First-principles data

r2SCAN run on amorphous InGaZnO4 of low density (5.24 g/cm³), O atom (bonded to 2 In and 1 Ga at 1.95 to 2.16 Å), defect-free, quenched sample 7 (remark: such values missed their lab check; a learned potential made the glass) finished: ¹⁷O quadrupolar coupling constant C_Q = 4.95 MHz, quadrupolar asymmetry = 0.47
LAK on r²SCAN geometries run on a-Ga-Zn-O (cation ratio Ga:Zn = 1:5), O atom (bonded to 1 Ga and 2 Zn; 3.28 Å from the defect) at an O vacancy holding one H (charge +1; as H on metal; the missing O was bonded to 4 Zn; nearest metals Zn at 1.8 Å, Zn at 1.9 Å, Zn at 1.9 Å, Zn at 2.7 Å and Ga at 3.8 Å) (remark: such values missed their lab check; a learned potential made the glass) finished: ¹⁷O quadrupolar coupling constant C_Q = 3.97 MHz